DFT-r2SCAN run on Co(110) slab (Fm3̄m, No. 225) finished: vacuum work function = 4.55 eV; vs lab value: Co (fcc, Fm-3m): work function 5 eV
DFT-r2SCAN run on Pt2PdSi (Cmcm), (041) surface finished: vacuum work function = 5.10 eV
DFT-r2SCAN run on Ni2As (Cmc21), (130) surface, no spin finished: vacuum work function = 4.85 eV
DFT-r2SCAN run on WGe2 (P6222), (22-43) surface finished: vacuum work function = 4.53 eV
DFT-r2SCAN run on La₃Au₄(43̄1̄1) slab (R3̄, No. 148) finished: vacuum work function = 3.12 eV
DFT-r2SCAN run on Ti₂Mn₄Al₃(022̄3) slab (P3̄m1, No. 164) finished: vacuum work function = 3.69 eV
r²SCAN+rVV10 run on Sc₂ZrO(021) slab (Cmmm, No. 65) finished: vacuum work function = 3.26 eV
r²SCAN+rVV10 run on Ac₅Te₇(203̄) slab (C2/m, No. 12) finished: vacuum work function = 3.69 eV
DFT-r2SCAN run on Ca2Rh3Zn (R-3m), (10-11) surface finished: vacuum work function = 2.69 eV
DFT-r2SCAN run on Ti2TcOs (Fm-3m), (110) surface finished: vacuum work function = 4.54 eV
DFT-r2SCAN run on Zr₅Te(001) slab (C2/m, No. 12) finished: vacuum work function = 3.71 eV
RPBE run on Pd₅B₂(311) slab (C2/c, No. 15) finished: vacuum work function = 4.65 eV
DFT-PBEsol run on Ba₃LaIn₄(103) slab (P4/mmm, No. 123) finished: vacuum work function = 2.89 eV
r²SCAN+rVV10 run on CaAl5 (P6/mmm), (21-31) surface finished: vacuum work function = 3.91 eV
DFT-r2SCAN run on TmLuOs(100) slab (Pnma, No. 62) finished: vacuum work function = 3.06 eV
DFT-PBEsol run on HfZnAl(110) slab (Imma, No. 74) finished: vacuum work function = 3.96 eV
DFT-r2SCAN run on Tc2N (P63/mmc), (0001) surface finished: vacuum work function = 5.75 eV
DFT-r2SCAN run on MnPd₂(010) slab (Pnma, No. 62) finished: vacuum work function = 4.48 eV
DFT-PBEsol run on B11 TiAu (P4/nmm), (111) surface finished: vacuum work function = 4.13 eV
DFT-r2SCAN run on pyrite CoS₂(201) slab finished: vacuum work function = 5.16 eV
DFT-r2SCAN run on YAg₈(110) slab (I4/mmm, No. 139) finished: vacuum work function = 4.09 eV
DFT-PBEsol run on CaRhBi (Pnma), (101) surface finished: vacuum work function = 3.23 eV
r²SCAN+rVV10 run on Sc₂C(0001) slab (P3̄m1, No. 164) finished: vacuum work function = 3.84 eV
r²SCAN+rVV10 run on ScCo3C (Pm-3m), (110) surface finished: vacuum work function = 4.21 eV
DFT-r2SCAN run on MnFeB3 (Cmcm), (131) surface finished: vacuum work function = 4.88 eV
DFT-r2SCAN run on YMn₂GeC(112) slab (Cmcm, No. 63) finished: vacuum work function = 4.10 eV
r²SCAN+rVV10 run on YPtAs(101̄4) slab (P6₃/mmc, No. 194) finished: vacuum work function = 3.93 eV
DFT-r2SCAN run on SrPtIn (Pnma), (100) surface finished: vacuum work function = 2.45 eV
DFT-r2SCAN run on ErMnGe(210) slab (Pnma, No. 62) finished: vacuum work function = 3.95 eV
DFT-r2SCAN run on Y4C5 (Pbam), (110) surface finished: vacuum work function = 3.55 eV
DFT-r2SCAN run on NiPt₃Si₄(210) slab (P2₁/m, No. 11), non-spin-polarized finished: vacuum work function = 5.21 eV
DFT-r2SCAN run on ZrCu₂Cd(110) slab (Fm3̄m, No. 225) finished: vacuum work function = 4.08 eV